First-principles data

When a surface Al atom (bonded to 4 O and F, and to O of the adsorbate; 1.9 Å below the adsorbate-free surface's top heavy atom) beside intact adsorbed N2O on amorphous Al2O3 with 7.2 F per nm² (coverage 0.90 per nm²) is calculated with HSE06 ΔSCF on r²SCAN+rVV10 geometries (remark: its lab check passed, but had no case like this; one small patch, and a learned potential made the glass; the surface is metastable, as it has a lower form; its calibration, in a metal, may not carry over), the BE(Al 2p3/2) relative to E$_{vac}$ of the surface prior to adsorption (single-line experimental calibration) is 82.05 eV.

When the gas-phase ion-pair formation e⁻ + Ba(OH) → Ba⁺ + OH⁻ + e⁻ is calculated with ωB97M-V//ωB97X-D3(BJ) (remark: not checked against measurements), the thermodynamic threshold (T = 0 K) is 7.94 eV.